Calculated properties

Compound	System	Theory	Bader charge on the reacting Ir atom in the transition state [e]	Bader charge on the reacting C atom in the transition state [e]	Bader charge on the reacting H atom in the transition state [e]
Ir (111), bare	reaction Ru(EtCp)2 → C14H17Ru* + H* (by C-H scission; Ru(EtCp)2 = bis(ethylcyclopentadienyl)ruthenium) at a full inhibitor layer of (dimethylamino)trimethylsilane (bound by SiMe3(NMe2) → SiC5H14N* + ½ H2; 1.9 per nm²), 1.59 nm² surface unit cell	r²SCAN+rVV10	0.03	-0.10	0.06